DFT results

The reaction Zr(NH2)2* + 2 F* → Zr vacancy + ZrF2(NH2)2(g) at a top Zr atom (originally bonded to 6 F; already out on the surface, 6.4 Å from its lattice site) on m-ZrO2(-111) fluorinated to 18.0 F per nm² (in a rebuilt form of the surface, 1.33 nm² cell) was studied in rev-vdW-DF2//r2SCAN+rVV10 (remark: not checked against measurements; a state may be metastable; includes a rearrangement of the surface; the surface has many rebuilt forms, and lower ones may exist; the surface is metastable, as it has a lower form), where its desorption energy of the etch product equals 2.46 eV.